{"formula": "BaRu2Ge2", "sg": "Fddd, orthorhombic", "xc": "r²SCAN", "reflection dip wavelength λ_dip [nm]": 670, "reflectance at the dip [%]": 42}
{"formula": "Cu3TiTe4", "sg": "P-43m, cubic", "xc": "r²SCAN+rVV10", "reflection dip wavelength λ_dip [nm]": 430, "reflectance at the dip [%]": 32}
{"formula": "Sc4MgCo3", "sg": "P4/mmm", "xc": "r²SCAN", "reflection dip wavelength λ_dip [nm]": 580, "reflectance at the dip [%]": 45}
{"formula": "SrRhAs2", "sg": "Imm2, orthorhombic", "xc": "r²SCAN", "reflection dip wavelength λ_dip [nm]": 660, "reflectance at the dip [%]": 39}
{"formula": "TiCu4Zn", "sg": "Pmmm", "xc": "r²SCAN", "reflection dip wavelength λ_dip [nm]": 420, "reflectance at the dip [%]": 47}
{"formula": "MgRhIrSi", "sg": "F-43m, cubic", "xc": "r²SCAN", "reflection dip wavelength λ_dip [nm]": 500, "reflectance at the dip [%]": 45}
{"formula": "Ni5GeSb", "sg": "P4/mmm, tetragonal", "xc": "r²SCAN", "reflection dip wavelength λ_dip [nm]": 440, "reflectance at the dip [%]": 41}
{"formula": "SrNiIn3", "sg": "I4mm", "xc": "r²SCAN", "reflection dip wavelength λ_dip [nm]": 530, "reflectance at the dip [%]": 48}